intermetallic TiW (Cmmm, orthorhombic), (100) facet, 6.3 Å thin film by PBEsol → mean distance to the nearest neighbour 2.618 Å, distance between the film's outermost nuclei 4.682 Å, shortest distance between two atoms 2.594 Å
Ba2AlSb (Amm2), (010) surface, 10.5 Å film by PBE → mean distance to the nearest neighbour 3.162 Å, distance between the film's outermost nuclei 8.013 Å, shortest distance between two atoms 2.794 Å
ScAlN2 (R-3m), (11-20) surface, 4.6 Å film by PBE → mean distance to the nearest neighbour 2.024 Å, distance between the film's outermost nuclei 3.135 Å, shortest distance between two atoms 1.938 Å
yttrium scandium aluminum nitride (YScAlN₃) (P3m1, trigonal), (112̄0) facet, 4.8 Å thin film by PBE → mean distance to the nearest neighbour 2.054 Å, distance between the film's outermost nuclei 3.507 Å, shortest distance between two atoms 1.860 Å
alpha-quartz GeO2 (P3221), (0001) surface, 5.7 Å film by r2SCAN → mean distance to the nearest neighbour 1.695 Å, distance between the film's outermost nuclei 4.846 Å, shortest distance between two atoms 1.629 Å
B₃P₂Sb (P3m1, trigonal), (112̄0) facet, 6.8 Å thin film by PBE → mean distance to the nearest neighbour 1.977 Å, distance between the film's outermost nuclei 6.181 Å, shortest distance between two atoms 1.898 Å
Fe2As (P4/nmm), (001) surface, 17.3 Å film by PBEsol → mean distance to the nearest neighbour 2.374 Å, distance between the film's outermost nuclei 14.90 Å, shortest distance between two atoms 2.328 Å
Mo, (110) film, about 9 Å thick, with Fe for the outermost Mo by PBE → mean distance to the nearest neighbour 2.519 Å, height between the outermost atoms 6.149 Å, distance from a replaced site to the nearest atom of the rest of the film 2.519 Å
B1 InN, (001) facet, 18.6 Å thin film by PBEsol → mean distance to the nearest neighbour 2.315 Å, distance between the film's outermost nuclei 16.25 Å, shortest distance between two atoms 2.301 Å
NiPtGeSi (P2₁/m, monoclinic), (010) facet, 3.6 Å thin film by PBE → mean distance to the nearest neighbour 2.293 Å, distance between the film's outermost nuclei 3.200 Å, shortest distance between two atoms 2.212 Å
intermetallic Fe₂CoNi (P4/mmm, tetragonal), (110) facet, 4.1 Å thin film by PBEsol → mean distance to the nearest neighbour 2.357 Å, distance between the film's outermost nuclei 2.190 Å, shortest distance between two atoms 2.349 Å
intermetallic Ru₂Pt (Immm, orthorhombic), (010) facet, 9.6 Å thin film by PBE → mean distance to the nearest neighbour 2.633 Å, distance between the film's outermost nuclei 7.624 Å, shortest distance between two atoms 2.592 Å
yttrium scandium aluminum nitride (Y₂ScAlN₄) (R3m, rhombohedral), (112̄0) facet, 8.1 Å thin film by PBEsol → mean distance to the nearest neighbour 2.124 Å, distance between the film's outermost nuclei 6.799 Å, shortest distance between two atoms 1.893 Å
CoNiGe2 (Pmn21), (010) surface, 10.7 Å film by PBE → mean distance to the nearest neighbour 2.362 Å, distance between the film's outermost nuclei 9.890 Å, shortest distance between two atoms 2.350 Å
TiO2(B) (C2/m), (100) surface, 11.5 Å film by LDA → mean distance to the nearest neighbour 1.825 Å, distance between the film's outermost nuclei 10.02 Å, shortest distance between two atoms 1.720 Å
intermetallic Ga₂Cu (Fm3̄m, cubic), (110) facet, 4.1 Å thin film by PBEsol → mean distance to the nearest neighbour 2.505 Å, distance between the film's outermost nuclei 2.147 Å, shortest distance between two atoms 2.505 Å